Rb3Cr2Se4 [C2/c] | r2SCAN+rVV10 | formation enthalpy -1.0 eV atom⁻¹
Pa2PbTe [Fm-3m, no. 225] | r2SCAN+rVV10 | theoretical density 12.01 g/cm^3 | energy of cohesion 5.21 eV atom⁻¹
BeB2C2 (100) [Pnnm, no. 58] | DFT (r2SCAN) (remark: perhaps lowered by a distortion) | γ_surf 0.6 J m-2
BaMgMoO5 [P63/mmc, no. 194] | DFT (r2SCAN) | magnetic moment 0.0 μB/atom
NiFe2B2N2Se2S [Pc, no. 7] | DFT (r2SCAN) (remark: the magnetic order is undecided) | magnetic moment 0.0 μB/atom
Be3Bi2P4 [C2/m, no. 12] | r2SCAN+rVV10 | magnetic moment 0.0 μB/atom
LaYIrO5 [P21] | r2SCAN+rVV10 (remark: the magnetic order is undecided) | magnetic moment 0.1 μB/atom
TaSiN2H [P3m1, no. 156] | r2SCAN+rVV10 | formation enthalpy -0.8 eV atom⁻¹
CaMgFeTe3 [P21/m, no. 11] | DFT (r2SCAN) | formation enthalpy -1.0 eV atom⁻¹
Ba10Ni5O17 [C2/m, no. 12] | DFT (r2SCAN) | shear modulus 42 GPa | E 108 GPa
cubic lanthanum oxide | DFT (r2SCAN) | bulk modulus K 119 GPa; vs observed: La2O3 (A-type hexagonal, P-3m1): bulk modulus = 113 GPa
ZrMo2O5 [P-1] | DFT (r2SCAN) | formation enthalpy -2.5 eV atom⁻¹